First-principles data

| Formula | Space group | Functional | Formation energy per atom [eV/atom] | experiment |
|---|---|---|---|---|
| PbNd₂Si₂Se₈ | C2/c | r²SCAN+rVV10 | -1.2 | - |
| ScNbGe | P4/nmm | r2SCAN meta-GGA | -0.7 | - |
| CsLiZnS2 | I-4m2 | r²SCAN+rVV10 | -1.4 | - |
| Ba₂MgAg₃Bi₄ | P4̄m2 | r²SCAN+rVV10 | -0.6 | - |
| Sc₂CoGa₈ | P4/mmm | r2SCAN meta-GGA | -0.5 | - |
| CuCd₂InSe₄ | I4̄2m | r2SCAN meta-GGA | -0.7 | - |
| PbZrO₄ | P2/c | r²SCAN+rVV10 | -2.4 | - |
| LiSrTl₄ | Cmcm | r2SCAN meta-GGA | -0.3 | - |
| KSrNb2O6 | P4/mmm | r²SCAN+rVV10 | -3.0 | - |
| CaAl₄O₇ | C2/c | HSE06 hybrid DFT | -3.2 | formation enthalpy -3999.1 kJ/mol (298 K) |
| Y₄AgIn₃ | P4/mmm | r2SCAN meta-GGA | -0.5 | - |
| Cu₂NiSiO₅ | C2/m | r²SCAN+U | -1.7 | - |
| NdAgAs₂ | P4/nmm | r2SCAN meta-GGA | -0.9 | - |
| Y3Cu2 | P4/mbm | r²SCAN+rVV10 | -0.1 | - |
| Mg₃Al₂Se₆ | R3 | HSE06 hybrid DFT | -1.2 | - |
| LaMgBi₂ | P4/nmm | DFT (PBEsol) | -0.7 | - |
| CaAg₂O₄ | I4₁/a | r2SCAN meta-GGA | -1.1 | - |
| Sc₃Hf₂Sb₃ | P6₃/mcm | r²SCAN+rVV10 | -0.8 | - |
| HfNb₃C₄ | R3̄m | r2SCAN meta-GGA | -0.8 | - |
| CaGeSe₂ | Pm | r2SCAN meta-GGA | -1.2 | - |
| Pb₂B₂O₅ | P2₁/c | r²SCAN+rVV10 | -2.1 | - |
| Sc2Hf3N4 | C2/m | r2SCAN meta-GGA | -1.8 | - |
| Pr2MgFeO6 | C2/m | r2SCAN meta-GGA | -2.9 | - |
| ThRhGa | P6̄2m | r2SCAN meta-GGA | -1.0 | - |